{"formula": "B11 TiCu", "xc": "GGA-PBE", "remark": "without LO-TO splitting", "ω_max(Γ) [cm⁻¹]": 300}